r2SCAN+SOC predicts that Y3BiO7 [Cmcm] has a valence-band spin-splitting energy of 0.00 meV, an α (VB spin splitting) of 0.00 eV Å, a SOC-induced conduction-band spin splitting of 0.00 meV and a conduction-band spin-splitting coefficient α of 0.00 eV Å. r2SCAN+SOC gives C6H16BrN [P21] a valence-band spin-splitting energy of 0.00 meV and a SOC-induced conduction-band spin splitting of 0.00 meV. r2SCAN+SOC gives Ba10N5ClF4 [R-3m] a valence-band spin-splitting energy of 0.00 meV, an α (VB spin splitting) of 0.00 eV Å, a SOC-induced conduction-band spin splitting of 0.00 meV and a conduction-band spin-splitting coefficient α of 0.00 eV Å. r2SCAN+SOC predicts that Na2TlBiSe4 [P2/m] has a valence-band spin-splitting energy of 0.00 meV, an α (VB spin splitting) of 0.00 eV Å, a SOC-induced conduction-band spin splitting of 0.00 meV and a conduction-band spin-splitting coefficient α of 0.00 eV Å. r2SCAN+SOC predicts that C13H17ClN2O [P-1] has a valence-band spin-splitting energy of 0.00 meV, an α (VB spin splitting) of 0.00 eV Å, a SOC-induced conduction-band spin splitting of 0.00 meV and a conduction-band spin-splitting coefficient α of 0.00 eV Å. r2SCAN+SOC gives In3O3N [R-3m] a valence-band spin-splitting energy of 0.00 meV, an α (VB spin splitting) of 0.00 eV Å, a SOC-induced conduction-band spin splitting of 0.00 meV and a conduction-band spin-splitting coefficient α of 0.00 eV Å. r2SCAN+SOC predicts that C18H18O4S2 [C2] has a valence-band spin-splitting energy of 0.00 meV and a SOC-induced conduction-band spin splitting of 0.00 meV. r2SCAN+SOC gives Tl2BiNpO6 [Fm-3m] a valence-band spin-splitting energy of 0.00 meV, an α (VB spin splitting) of 0.00 eV Å, a SOC-induced conduction-band spin splitting of 0.00 meV and a conduction-band spin-splitting coefficient α of 0.00 eV Å. r2SCAN+SOC predicts that C16H12K2O6 [P21/c] has a valence-band spin-splitting energy of 0.00 meV, an α (VB spin splitting) of 0.00 eV Å, a SOC-induced conduction-band spin splitting of 0.00 meV and a conduction-band spin-splitting coefficient α of 0.00 eV Å. r2SCAN+SOC gives Na3P11 [Pbcn] a valence-band spin-splitting energy of 0.00 meV, an α (VB spin splitting) of 0.00 eV Å, a SOC-induced conduction-band spin splitting of 0.00 meV and a conduction-band spin-splitting coefficient α of 0.00 eV Å. r2SCAN+SOC predicts that MgCd5As2Cl6 [P-3m1] has a valence-band spin-splitting energy of 0.00 meV, an α (VB spin splitting) of 0.00 eV Å, a SOC-induced conduction-band spin splitting of 0.00 meV and a conduction-band spin-splitting coefficient α of 0.00 eV Å. r2SCAN+SOC gives TlBa2LaF8 [I-4m2] a valence-band spin-splitting energy of 1 meV and a SOC-induced conduction-band spin splitting of 9 meV.